Computed values

We ran r²SCAN on Al$_2$ZnCu$_3$ (space group Imma) and found that its ΔE$_f$ is -0.19 eV/atom. We ran r²SCAN on Li2ReCl6 (space group P-31m) (remark: not the ground state; doubtful: it includes the strain energy of another functional's geometry) and found that its ΔE$_f$ is -1.43 eV/atom. We ran r²SCAN on CaRbCsH$_4$ (space group Cmcm) and found that its ΔE$_f$ is -0.44 eV/atom. When Sn$_4$WS$_8$Se$_2$ (space group P3m1) is calculated with LDA (remark: doubtful: it includes the strain energy of another functional's geometry), the ΔE$_f$ is -0.45 eV/atom. When ScB$_2$N$_3$ (space group P6$_3$/m) is calculated with LDA (remark: doubtful: it includes the strain energy of another functional's geometry), the ΔE$_f$ is -1.36 eV/atom. When Ga$_2$Si$_2$O$_7$ (space group C2/m) is calculated with PBEsol+D3(BJ) (remark: doubtful: it includes the strain energy of another functional's geometry), the ΔE$_f$ is -2.38 eV/atom. When scheelite-type scandium orthovanadate is calculated with r²SCAN, the ΔE$_f$ is -3.15 eV/atom. We ran PBEsol on GaIr$_4$Mn$_3$ (space group Pmmm) (remark: doubtful) and found that its ΔE$_f$ is -0.28 eV/atom. We ran r²SCAN on Zn$_3$PbS$_2$Se$_2$ (space group Pmm2) and found that its ΔE$_f$ is -0.74 eV/atom. When CrCu2ZnN (space group P4/mmm) is calculated with r²SCAN (remark: doubtful), the ΔE$_f$ is 0.07 eV/atom. We ran r²SCAN on VY$_2$AsO$_8$ (space group I-4) and found that its ΔE$_f$ is -2.99 eV/atom. We ran PET-OMat-S+D3(BJ) (machine-learned potential) on VRbN$_2$ (space group Fd-3m) and found that its ΔE$_f$ is -0.81 eV/atom. When WC (tungsten monocarbide) (space group I4$_1$/amd) is calculated with BEEF-vdW (remark: doubtful: it includes the strain energy of another functional's geometry), the ΔE$_f$ is 0.36 eV/atom. When WC (α, P-6m2) is measured, the formation enthalpy is -9.67 kcal/mol, or -0.21 eV/atom (298.15 K). We ran PBEsol+D3 on SnPbSr$_4$S$_6$ (space group C2/m) (remark: doubtful: it includes the strain energy of another functional's geometry) and found that its ΔE$_f$ is -1.84 eV/atom. When Mn3FeHg2Al2 (space group Fmmm) is calculated with PBEsol, the ΔE$_f$ is 0.10 eV/atom. We ran MACE-MPA-0 (machine-learned potential) on SnO$_2$ (tin(IV) oxide) (space group Pbca) and found that its ΔE$_f$ is -1.77 eV/atom. In experiments on SnO2 (tetragonal, P42/mnm), the formation enthalpy is -1.995 eV/atom (298.15 K).